Calculated properties

orthorhombic intermetallic Y3Ir (Pnma) / DFT (PBEsol) / formation energy: -0.54 eV per atom
CaGe2O5 (Pbam) / MACE-MPA-0 (machine-learned potential) / formation energy: -2.24 eV per atom
tetragonal intermetallic Pt2Co3Ru3Al8 (I4/mmm) / DFT (r2SCAN) / formation energy: -0.78 eV per atom
rhombohedral Sn6B3O9Br2Cl (R3) / DFT (LDA) (remark: doubtful: it includes the strain energy of another functional's geometry) / formation energy: -1.84 eV per atom
monoclinic strontium bismuth fluoride (SrBiF5) (C2/c) / hybrid DFT (HSE06) / formation energy: -3.15 eV per atom
rhombohedral intermetallic Ca4Ag2Ga (R-3m) / r²SCAN+rVV10 / formation energy: -0.28 eV per atom
Sn3Si2 (Imma) / DFT (PBEsol) / formation energy: 0.14 eV per atom
trigonal lead aluminum zirconium oxide (PbAl2ZrO6) (P-3m1) / DFT (r2SCAN) / formation energy: -2.73 eV per atom
monoclinic ordered LaPdAl0.5Ga1.5Ge (C2) / DFT (r2SCAN) / formation energy: -0.78 eV per atom
tetragonal intermetallic Ta5WRu4 (P4/mmm) / MACE-MPA-0 (machine-learned potential) / formation energy: -0.29 eV per atom
orthorhombic ordered GaP0.75As0.125Sb0.125 (Amm2) / r²SCAN+rVV10+SOC / formation energy: -0.43 eV per atom
orthorhombic Ag2SiS3 (Cmc2_1) / PET-OMAD-S (machine-learned potential) / formation energy: -0.38 eV per atom
LaZn3Al (I4mm) / DFT (PBEsol) / formation energy: -0.37 eV per atom
tetragonal cerium osmium silicide (CeOs2Si2) (I4/mmm) / BEEF-vdW / formation energy: -0.70 eV per atom
CuIrRu8Ni6 (C2/m) / DFT (r2SCAN) / formation energy: 0.18 eV per atom
monoclinic intermetallic Y3Sc7 (C2/m) / DFT (PBEsol) / formation energy: 0.06 eV per atom
orthorhombic gallium scandium nitride (Ga5ScN6) (Pmm2) / DFT (PBEsol) / formation energy: -0.76 eV per atom
tetragonal hafnium tantalum silicide (HfTa2Si2) (P4/mbm) / DFT (r2SCAN) / formation energy: -0.70 eV per atom
tetragonal intermetallic Fe2CoPt2Ni (P4mm) / DFT (r2SCAN) / formation energy: -0.18 eV per atom
monoclinic AgAlSSe (Cc) / DFT (PBEsol) / formation energy: -0.66 eV per atom
hexagonal gallium(III) sulfide (P6_1) / PET-OMat-S (machine-learned potential) / formation energy: -0.67 eV per atom; vs lab value: Ga2S3 (Cc): formation enthalpy -122.8 kcal/mol, or -1.065 eV/atom (298 K)
NbSn2Te2S2Se2 (Cm) / MACE-MPA-0 (machine-learned potential) (remark: doubtful: it includes the strain energy of another functional's geometry) / formation energy: -0.40 eV per atom
Sc4AsSe4 (I4/m) / DFT (r2SCAN) / formation energy: -1.83 eV per atom
orthorhombic intermetallic RuPt3Cu2Al2 (Fmmm) / DFT (PBEsol) / formation energy: -0.53 eV per atom
tetragonal lanthanum iridium nickel antimonide (La2IrNi4Sb3) (P-4m2) / DFT (PBEsol) / formation energy: -0.58 eV per atom
rhombohedral lithium barium arsenide (Li4BaAs2) (R-3m) / mBEEF (remark: doubtful: it includes the strain energy of another functional's geometry) / formation energy: -0.98 eV per atom
monoclinic HfScZr6Sb4P4 (Cm) / DFT (PBEsol) / formation energy: -1.21 eV per atom
Zr4GeC2As (P-6m2) / DFT (LDA) (remark: doubtful: it includes the strain energy of another functional's geometry) / formation energy: -0.98 eV per atom
monoclinic zirconium palladium platinum germanide (Zr4PdPt3Ge4) (Pm) / DFT (r2SCAN) / formation energy: -1.05 eV per atom
monoclinic Co8C3N (C2/m) / OFR2 (remark: doubtful: it includes the strain energy of another functional's geometry) / formation energy: 0.02 eV per atom
tetragonal intermetallic Sc2PdAg (P4/mmm) / hybrid DFT (HSE06) (remark: doubtful: it includes the strain energy of another functional's geometry) / formation energy: -0.67 eV per atom
La4ZnCdAs8 (I-42m) / PET-MAD-S 1.6 (machine-learned potential) / formation energy: -1.07 eV per atom